DFT results

indium zinc oxide (amorphous, 5 In per 1 Zn), O atom (bonded to 4 In; 2.10 Å from the defect) at an O vacancy (charge +2; the missing O was bonded to 4 In; nearest metals In at 2.3 Å, In at 2.7 Å, In at 2.7 Å, In at 2.8 Å and In at 3.4 Å) / LAK on r2SCAN geometries (remark: such values missed their lab check; a learned potential made the glass) / ¹⁷O quadrupolar coupling constant C_Q 2.31 MHz
amorphous InGaZnO_x (In/Ga/Zn molar ratio 1/3/6), O atom (bonded to 1 In and 3 Zn; 2.89 Å from the defect) at an O vacancy holding one H (charge +1; as H on metal; the missing O was bonded to 4 Zn; nearest metals Zn at 1.8 Å, Zn at 2.1 Å, Zn at 2.7 Å, Zn at 2.8 Å and Ga at 3.5 Å) / r2SCAN (remark: such values missed their lab check; a learned potential made the glass) / ¹⁷O quadrupolar coupling constant C_Q -1.32 MHz / electric-field-gradient (EFG) asymmetry η 0.86
indium gallium oxide (amorphous, 2 In per 1 Ga), O atom (bonded to 3 In and 1 Ga; 3.35 Å from the defect) at an O vacancy (charge +2; the missing O was bonded to 4 In; nearest metals In at 2.1 Å, In at 2.2 Å, In at 2.4 Å, In at 2.7 Å and In at 3.2 Å) / r2SCAN (remark: such values missed their lab check; a learned potential made the glass) / ¹⁷O quadrupolar coupling constant C_Q 1.76 MHz / electric-field-gradient (EFG) asymmetry η 0.70
InGaZnO4 in the amorphous state, O atom (bonded to 2 In, 1 Ga and 1 Zn; 2.81 Å from the defect) at an O vacancy holding one H (charge -1; as H on metal; the missing O was bonded to 1 In and 2 Ga; nearest metals Ga at 1.7 Å, Ga at 1.8 Å, In at 2.4 Å, Zn at 2.8 Å and Zn at 3.2 Å) / LAK on r2SCAN geometries (remark: such values missed their lab check; a learned potential made the glass; metals trap two of the electrons, and in HSE06 such forms are almost never as stable as charge +1) / ¹⁷O quadrupolar coupling constant C_Q 4.54 MHz
indium zinc oxide (amorphous, 1 In per 2 Zn), O atom (bonded to 1 In and 3 Zn; 3.09 Å from the defect) at an O vacancy (charge 0; the missing O was bonded to 2 In and 2 Zn; nearest metals Zn at 1.5 Å, Zn at 1.6 Å, In at 2.3 Å, In at 2.6 Å and Zn at 2.9 Å) / LAK on r2SCAN geometries (remark: such values missed their lab check; a learned potential made the glass) / ¹⁷O quadrupolar coupling constant C_Q 1.59 MHz
amorphous In-Zn oxide (In:Zn = 1:3), O atom (bonded to 3 In and 1 Zn; 2.74 Å from the defect) at an O vacancy (charge +2; the missing O was bonded to 1 In and 3 Zn; nearest metals Zn at 2.3 Å, In at 2.3 Å, Zn at 2.6 Å, Zn at 2.7 Å and Zn at 2.7 Å) / LAK on r2SCAN geometries (remark: such values missed their lab check; a learned potential made the glass) / ¹⁷O quadrupolar coupling constant C_Q 1.63 MHz
indium gallium oxide (amorphous, 1 In per 5 Ga), O atom (bonded to 1 In and 2 Ga; 2.29 Å from the defect) at interstitial H (charge -1; as a hydroxyl; nearest metals Ga at 2.4 Å, Ga at 2.7 Å, In at 2.7 Å, Ga at 2.8 Å and In at 3.2 Å) / HSE06 on r2SCAN geometries (remark: such values missed their lab check; a learned potential made the glass; it may ionize in a larger cell; metals trap two of the electrons, and in HSE06 such forms are almost never as stable as charge +1) / ¹⁷O quadrupolar coupling constant C_Q 4.84 MHz
gallium zinc oxide (amorphous, 2 Ga per 1 Zn), O atom (bonded to 3 Ga and 1 Zn; 3.63 Å from the defect) at interstitial H (charge +1; as a hydroxyl; nearest metals Ga at 2.4 Å, Zn at 2.5 Å, Ga at 2.5 Å, Ga at 2.6 Å and Zn at 3.3 Å) / HSE06 on r2SCAN geometries (remark: such values missed their lab check; a learned potential made the glass) / ¹⁷O quadrupolar coupling constant C_Q -2.90 MHz
gallium zinc oxide (amorphous, 1 Ga per 1 Zn), O atom (bonded to 3 Ga; 3.72 Å from the defect) at interstitial H (charge +1; as a hydroxyl; nearest metals Zn at 2.4 Å, Ga at 2.4 Å, Zn at 2.4 Å, Ga at 2.6 Å and Zn at 3.0 Å) / LAK on r2SCAN geometries (remark: such values missed their lab check; a learned potential made the glass) / ¹⁷O quadrupolar coupling constant C_Q 5.02 MHz
In2O3 in the amorphous state, O atom (bonded to 4 In at 2.13 to 2.23 Å), quenched structure 7, no defects / r2SCAN (remark: such values missed their lab check; a learned potential made the glass) / ¹⁷O quadrupolar coupling constant C_Q 1.21 MHz / electric-field-gradient (EFG) asymmetry η 0.68
amorphous InGaZnO_x (In/Ga/Zn molar ratio 2/1/3), O atom (bonded to 1 In and 3 Zn; 2.16 Å from the defect) at an O vacancy (charge +2; the missing O was bonded to 3 In and 1 Zn; nearest metals In at 2.2 Å, Zn at 2.4 Å, In at 2.4 Å, In at 2.5 Å and Zn at 2.8 Å) / LAK on r2SCAN geometries (remark: such values missed their lab check; a learned potential made the glass) / ¹⁷O quadrupolar coupling constant C_Q 1.97 MHz
indium gallium oxide (amorphous, 1 In per 2 Ga), O atom (bonded to 2 In and 1 Ga; 2.78 Å from the defect) at an O vacancy holding one H (charge -1; as H on metal; the missing O was bonded to 2 In and 1 Ga; nearest metals In at 1.6 Å, Ga at 1.8 Å, In at 2.5 Å, Ga at 3.1 Å and Ga at 3.3 Å) / r2SCAN (remark: such values missed their lab check; a learned potential made the glass; metals trap two of the electrons, and in HSE06 such forms are almost never as stable as charge +1) / ¹⁷O quadrupolar coupling constant C_Q 4.48 MHz / electric-field-gradient (EFG) asymmetry η 0.84
amorphous InGaZnO_x (In/Ga/Zn molar ratio 3/1/2), O atom (bonded to 3 In and 1 Zn; 2.71 Å from the defect) at an O vacancy with one H 2.1 Å away (charge -1; as H on metal; the missing O was bonded to 3 In; the metals nearest to the vacant site are In at 1.8 Å, In at 2.1 Å, In at 2.5 Å, In at 3.7 Å and In at 3.7 Å) / HSE06 on r2SCAN geometries (remark: such values missed their lab check; a learned potential made the glass; the structure isn't a minimum in HSE06; it may ionize in a larger cell; metals trap two of the electrons, and in HSE06 such forms are almost never as stable as charge +1) / ¹⁷O quadrupolar coupling constant C_Q 1.46 MHz
gallium zinc oxide (amorphous, 1 Ga per 2 Zn), O atom (bonded to 2 Ga and 1 Zn; 3.24 Å from the defect) at an O vacancy holding two H (charge 0; as two H on metals; the missing O was bonded to 1 Ga and 3 Zn; nearest metals Ga at 1.8 Å, Zn at 2.1 Å, Zn at 2.2 Å, Zn at 3.1 Å and Zn at 3.2 Å) / HSE06 on r2SCAN geometries (remark: such values missed their lab check; a learned potential made the glass; includes a lasting rearrangement of the glass) / ¹⁷O quadrupolar coupling constant C_Q 5.95 MHz
gallium zinc oxide (amorphous, 5 Ga per 1 Zn), O atom (bonded to 3 Ga; to 2 Ga and 1 Zn without the defect; 2.49 Å from the defect) at an O vacancy holding one H (charge +1; as H on metal; the missing O was bonded to 3 Ga; nearest metals Ga at 1.7 Å, Ga at 2.7 Å, Ga at 2.8 Å, Ga at 3.1 Å and Ga at 3.4 Å) / LAK on r2SCAN geometries (remark: such values missed their lab check; a learned potential made the glass) / ¹⁷O quadrupolar coupling constant C_Q 4.32 MHz
amorphous InGaZnO_x (In/Ga/Zn molar ratio 2/1/2), O atom (neighbours Zn at 1.95 Å (which has 4 O), Zn at 2.00 Å (4 O), Zn at 2.05 Å (5 O), In at 2.34 Å (5 O); 2.66 Å from the defect) at an O vacancy holding one H (charge -1; as H on metal; the missing O was bonded to 1 In, 1 Ga and 1 Zn; nearest metals Ga at 1.8 Å, Zn at 1.9 Å, Zn at 2.5 Å, In at 2.7 Å and Ga at 3.6 Å) / HSE06 on r2SCAN geometries (remark: such values missed their lab check; a learned potential made the glass; it may ionize in a larger cell; metals trap two of the electrons, and in HSE06 such forms are almost never as stable as charge +1) / ¹⁷O quadrupolar coupling constant C_Q -3.10 MHz / electric-field-gradient (EFG) asymmetry η 0.58
amorphous In-Ga-Zn oxide (In:Ga:Zn = 1:2:1), O atom (bonded to 2 In and 1 Ga; 2.54 Å from the defect) at an O vacancy (charge +2; the missing O was bonded to 1 In and 2 Ga; nearest metals In at 2.4 Å, Ga at 2.4 Å, Zn at 2.7 Å, Zn at 2.8 Å and Zn at 3.0 Å) / LAK on r2SCAN geometries (remark: such values missed their lab check; a learned potential made the glass) / ¹⁷O quadrupolar coupling constant C_Q 5.73 MHz
indium zinc oxide (amorphous, 1 In per 1 Zn), O atom (bonded to 2 In and 1 Zn at 1.94 to 2.21 Å), quenched structure 6, no defects / r2SCAN (remark: such values missed their lab check; a learned potential made the glass) / ¹⁷O quadrupolar coupling constant C_Q 4.20 MHz / electric-field-gradient (EFG) asymmetry η 0.51
amorphous InGaZnO_x (In/Ga/Zn molar ratio 4/1/1), O atom (bonded to 2 In, 1 Ga and 1 Zn at 1.86 to 2.54 Å), quenched structure 7, no defects / r2SCAN (remark: such values missed their lab check; a learned potential made the glass) / ¹⁷O quadrupolar coupling constant C_Q 3.03 MHz / electric-field-gradient (EFG) asymmetry η 0.73
amorphous InGaZnO_x (In/Ga/Zn molar ratio 1/4/1), O atom (bonded to 2 Ga and 1 Zn; 2.47 Å from the defect) at interstitial H (charge -1; as H on metal; nearest metals Ga at 1.7 Å, Ga at 1.8 Å, Ga at 2.7 Å, Ga at 2.9 Å and Zn at 3.2 Å) / r2SCAN (remark: such values missed their lab check; a learned potential made the glass; usually not the lowest form at this charge) / ¹⁷O quadrupolar coupling constant C_Q 5.70 MHz / electric-field-gradient (EFG) asymmetry η 0.55
indium gallium oxide (amorphous, 1 In per 1 Ga), O atom (bonded to 2 In and 1 Ga; 3.29 Å from the defect) at an O vacancy holding one H (charge +1; as H on metal; the missing O was bonded to 3 In and 1 Ga; nearest metals Ga at 1.9 Å, In at 2.3 Å, In at 2.6 Å, In at 2.7 Å and Ga at 3.6 Å) / HSE06 on r2SCAN geometries (remark: such values missed their lab check; a learned potential made the glass) / ¹⁷O quadrupolar coupling constant C_Q 1.93 MHz
amorphous InGaZnO_x (In/Ga/Zn molar ratio 10/1/1), O atom (bonded to 3 In and 1 Zn; 3.13 Å from the defect) at an O vacancy with one H 3.6 Å away (charge -1; as H on metal; the missing O was bonded to 3 In and 1 Zn; the metals nearest to the vacant site are In at 1.7 Å, In at 2.0 Å, In at 2.3 Å, In at 3.5 Å and In at 3.9 Å) / HSE06 on r2SCAN geometries (remark: such values missed their lab check; a learned potential made the glass; it may ionize in a larger cell; metals trap two of the electrons, and in HSE06 such forms are almost never as stable as charge +1; the sign means little, as η is near 1) / ¹⁷O quadrupolar coupling constant C_Q 2.53 MHz
Ga2O3 in the amorphous state, O atom (bonded to 3 Ga; 3.43 Å from the defect) at an O vacancy (charge +2; the missing O was bonded to 3 Ga; nearest metals Ga at 1.9 Å, Ga at 1.9 Å, Ga at 2.0 Å, Ga at 3.1 Å and Ga at 3.2 Å) / LAK on r2SCAN geometries (remark: such values missed their lab check; a learned potential made the glass) / ¹⁷O quadrupolar coupling constant C_Q 3.95 MHz
indium gallium oxide (amorphous, 3 In per 1 Ga), O atom (bonded to 2 In and 1 Ga; to 3 In and 1 Ga without the defect; 3.21 Å from the defect) at an O vacancy (charge +2; the missing O was bonded to 4 In; nearest metals In at 2.2 Å, In at 2.4 Å, In at 2.7 Å, In at 2.7 Å and In at 3.3 Å) / HSE06 on r2SCAN geometries (remark: such values missed their lab check; a learned potential made the glass; includes a lasting rearrangement of the glass) / ¹⁷O quadrupolar coupling constant C_Q -4.33 MHz